First-principles data

When a two-dimensional (2D) nanosheet of ZrSe2 is calculated with GFN1-xTB (tight binding), the calculated energy band gap is 0.68 eV.
When β-SrCN2 in R-3m is calculated with HSE06@PBE, the calculated energy band gap is 4.36 eV.
We ran DFT (PBEsol) on trigonal Cr4TaCN4 in P3m1 and found that its calculated energy band gap is 0.00 eV.
We ran DFT (PBEsol) on wurtzite SiC (initialized in the wurtzite phase) and found that its calculated energy band gap is 2.10 eV. In experiments on it, the band gap is 3.2 eV (2H).
We ran PBE+D3(BJ) on Si3GeSn2 in Cm (-2.25% uniaxial strain along [001]) and found that its calculated energy band gap is 0.00 eV.
When tetragonal BaFCl in P4/nmm (-0.5% equibiaxial strain in (100)) is calculated with GLLB-SC, the calculated energy band gap is 9.30 eV.
When HfZr2Ti2N5 in R3m (+0.75% biaxial strain in the (0001) plane) is calculated with DFT (PBE), the calculated energy band gap is 0.00 eV.
When rhombohedral Ni3PtFe3 in R3m (+1.2% equibiaxial strain in (0001)) is calculated with DFT-LDA, the calculated energy band gap is 0.00 eV.